DFT results

r²SCAN shifted to the HSE06 gap gives alpha-potassium octahydrotriborate a lowest photon energy with direct absorption coefficient α<sub>dir</sub> ≥ 1 μm⁻¹ of 7.64 eV, a calculated excess of the optical onset over the energy gap of 0.28 eV, a lowest photon energy with direct absorption coefficient α<sub>dir</sub> ≥ 10 μm⁻¹ of 7.74 eV, a direct absorption coefficient at 589 nm of 0.00 per μm and a theoretical maximum power conversion efficiency of a 0.5 μm thick solar cell from direct absorption of 0.0 %.
r²SCAN+rVV10 shifted to the HSE06 gap predicts that DySI in Pmmn (remark: 4f levels left out) has a lowest photon energy with direct absorption coefficient α<sub>dir</sub> ≥ 1 μm⁻¹ of 3.77 eV, a calculated excess of the optical onset over the energy gap of 0.30 eV, a lowest photon energy with direct absorption coefficient α<sub>dir</sub> ≥ 10 μm⁻¹ of 3.97 eV, a direct absorption coefficient at 589 nm of 0.00 per μm and a theoretical maximum power conversion efficiency of a 0.5 μm thick solar cell from direct absorption of 0.4 %.